Computed values

Calculations on Tl2SiS3 in P-1 with G0W0 with spin-orbit coupling yield a calculated band gap of 3.00 eV. Experimentally, Tl2SiS3 (P-1) has a band gap of 2.6 eV. Calculations on Li3Sb in Fm-3m with HSE06 yield a calculated band gap of 1.19 eV. Measurements on Li3Sb (Fm-3m) find a band gap of 1.25 eV (β). With r2SCAN+rVV10, we obtain for Ag(TeO3)Cl in P-1 a calculated band gap of 0.67 eV. Calculations on Zn7BeTi8N16 in P1 with r2SCANh yield a calculated band gap of 3.36 eV. With HSE06, we obtain for ordered Hg0.25Zn0.75Se in P-43m a calculated band gap of 1.66 eV. Calculations on CaTeO4 in Pbcn with HSE06 yield a calculated band gap of 4.36 eV. Calculations on ScW(PO4)3 in R-3 with HSE06 yield a calculated band gap of 3.85 eV. With HSE06, we obtain for ordered Hf0.875Zr0.125O2 in P1 a calculated band gap of 5.91 eV.